Within scalar-relativistic r2SCAN, an isolated pair of neutral V and Lu atoms (lowest electronic state found, positive if the Lu end is positive) is found to have a dipole moment (1.3 Å apart) of -0.58 D, a dipole moment (1.4 Å apart) of -0.31 D, a dipole moment (1.5 Å apart) of 0.02 D, a dipole moment (1.6 Å apart) of 0.30 D, a dipole moment (1.8 Å apart) of 0.07 D and a dipole moment (2 Å apart) of -0.32 D.

A surface O atom (bonded to H and Si; donating an H bond to O; 1.2 Å below the adsorbate-free surface's top heavy atom) beside reacted H2O (split into OH (on Si) and H (on O)) on dehydrated amorphous SiO2 with strained, exposed Si sites and 1.4 free OH/nm² (adsorption density 0.69 nm⁻²) was studied in r2SCAN on r2SCAN+rVV10 geometries (remark: one small patch, and a learned potential made the glass; the surface is metastable, as it has a lower form; other products may be lower), where its Bader charge of O (ground state) equals -1.51 e and its Bader charge of O (with the core hole, counting its charge) equals -0.86 e.

Within r2SCAN+rVV10//rev-vdW-DF2, NiI2 adsorbed on Al/Ni-terminated NiAl(110) (remark: the same calculation in rev-vdW-DF2 missed its lab check on binding energies) is found to have a harmonic free energy of adsorption at 10 Pa (200 °C) of -2.04 eV, a harmonic free energy of adsorption at 10 Pa (300 °C) of -1.77 eV and a harmonic free energy of adsorption at 10 Pa (400 °C) of -1.49 eV.

Within HSE06-D3//r2SCAN+rVV10, AlMe2Cl adsorbed on AlN(10-10), with one F on each top Al and one H on each top N (coverage 1.08 per nm², intact) (remark: not checked against measurements; counts from the monomer, though the vapour can be largely dimers) is found to have an adsorption energy (negative if bound) of -1.23 eV.

a Si vacancy near the interface of Si3N4 on Si(001) (9.3 Å into the Si from interface 2, at a site bonded to 4 Si) was studied in r²SCAN (remark: one site in one model; a nearby site is lower; a lower state of another sort isn't counted; the same calculation in HSE06 missed its lab check), where its transition level above valence band of Si (+1/0) equals 0.01 eV.

Within rev-vdW-DF2//r2SCAN+rVV10, the reaction O-H* + MoOCl4 → O-MoOCl3* + HCl at a full inhibitor layer of acetylacetone (enol) (bound by Hacac + OH* → C5H7O2* + H2O; 3.6 per nm²), less one molecule per cell, on amorphous Al2O3 with 7.2 OH per nm² (1.11 nm² cell) (remark: not checked against measurements; from a constrained structure, not a true saddle; one patch of a glass that a learned potential made; the slab has a lower form) is found to have a transition-state energy (relative to the separated reactants) of -0.33 eV, an activation barrier (from the adsorbed state) of 0.33 eV and a shift of the transition-state energy by the inhibitor (inhibited less uninhibited surface, each at its best site) of 0.66 eV.

W(CH3)4* → W(CH3)3* + CH3* on Si-terminated tetragonal WSi2(112) was studied in harmonic transition-state theory on rev-vdW-DF2 (remark: this method missed its lab check on barriers; no saddle, as the path falls straight to the products), where its log10 of the forward rate constant in s⁻¹ (200 °C) equals 11.7, its log10 of the forward rate constant in s⁻¹ (300 °C) equals 11.8, its log10 of the forward rate constant in s⁻¹ (400 °C) equals 12.0 and its log10 of the backward rate constant in s⁻¹ (300 °C, per site at unit coverages) equals 0.8.

Within harmonic transition-state theory on optB88-vdW//rev-vdW-DF2, CH3CH2CH3(ads) → CH3CH2CH2(ads) + H(ads) on NiSi(111) with mixed Ni/Si termination (remark: the same calculation in rev-vdW-DF2 missed its lab check on barriers) is found to have a log10 of the forward rate constant in s⁻¹ (200 °C) of -0.6, a log10 of the forward rate constant in s⁻¹ (300 °C) of 1.6, a log10 of the forward rate constant in s⁻¹ (400 °C) of 3.2, a log10 of the backward rate constant in s⁻¹ (300 °C, per site at unit coverages) of -5.1 and a log10 of the reaction probability per collision from the gas (300 °C) of -10.0.

A free-standing 1.17 nm diameter [100] nanowire of IrAl in Pm-3m (24 atoms per repeat, as Al12Ir12, 300 K, current along the wire) was studied in r²SCAN (remark: not checked against measurements), where its ballistic conductance equals 11.4 G₀, its ballistic conductance per cross-sectional area equals 0.820 ×10¹⁵ S/m², its ratio to the bulk's ballistic conductance per area equals 2.54 and its ratio to the bulk's conductivity (at the same constant relaxation time) equals 2.70.

Within r²SCAN, an In atom (bonded to 5 O; 3.59 Å from the defect) at an O vacancy holding two H (charge 0; as two H on metals; the missing O was bonded to 2 In and 1 Zn; nearest metals In at 2.0 Å, Zn at 2.1 Å, In at 2.1 Å, Zn at 3.6 Å and Zn at 3.6 Å) in low-density a-InGaZnO4 model with ρ = 5.53 g·cm⁻³ (remark: not checked against measurements; a learned potential made the glass; with the core hole its sign may differ) is found to have an initial-state In 1s binding-energy shift (relative to its element's mean in the defect-free film) of -0.01 eV and an initial-state In 1s binding-energy shift (relative to the same atom without the defect) of 0.05 eV.

Within RPBE on r2SCAN geometries, substitutional sodium on an titanium site in a-TiSi (site-averaged) (remark: not checked against measurements; a learned potential made the glass) is found to have a substitution energy (against bulk Na and bulk Ti) of 2.32 eV.

Within G₀W₀@r2SCAN, amorphous Ga-Zn oxide (Ga:Zn = 5:1) (remark: a learned potential made the glass; larger cells give narrower gaps) is found to have a calculated gap with tail states of 4.17 eV.

Al0.75Sc0.25N (wurtzite), Y content 8.33% of cation sites (stress-free, Al32Sc12Y4N48 SQS supercell, one configuration) was studied in HSE (remark: the same calculation in r2SCAN+rVV10 missed its lab check), where its optical permittivity perpendicular to c equals 4.79 and its optical permittivity along c equals 4.97.

An O atom (neighbours Ga at 1.96 Å (which has 6 O), Ga at 1.98 Å (5 O), In at 2.18 Å (6 O), In at 2.26 Å (5 O)) in indium gallium oxide (amorphous, 1 In per 2 Ga) (undefected host, quenched structure no. 1) was studied in r²SCAN (remark: not checked against measurements; a learned potential made the glass), where its initial-state O 1s binding-energy shift (relative to its element's mean in the defect-free film) equals 0.26 eV.

Within CCSD(T)//ωB97X-D3(BJ), gaseous Al(iPr) (name: isopropylaluminium) is found to have a vertical ionization energy of 7.49 eV and an adiabatic ionization energy of 7.32 eV.

Within HSE06 on r2SCAN geometries, antimony-doped Si3Ge (P-4m2) containing 7.5×10²⁰ cm⁻³ of substitutional Sb_Ge (6.25% of that sublattice) (ordered alloy, neutral dopants in a periodic supercell, undoped r2SCAN lattice parameters, without SOC) (remark: not checked against measurements; the sampled k-points may miss some valleys) is found to have a Fermi level above the conduction band edge (undoped host with as many electrons in jellium) of 0.409 eV.